[optPBE-vdW] AlZnCuIr (I-4m2, #119), fixed IrCuZnGa cell: average DOS within approximately ±0.2 eV of the Fermi level = 0.322 states/eV per atom, avg. Fermi velocity vF = 7.069 10⁵ m/s
[r2SCAN+D3(BJ)] NbZrS3Te (P3m1): average DOS within approximately ±0.2 eV of the Fermi level = 0.524 states/eV per atom, GH = 27.06 GPa, Hill Young's modulus EH = 65.93 GPa, elastic stiffness coefficient c11 = 134.9 GPa, elastic stiffness coefficient c12 = 28.60 GPa, elastic stiffness coefficient c13 = 8.90 GPa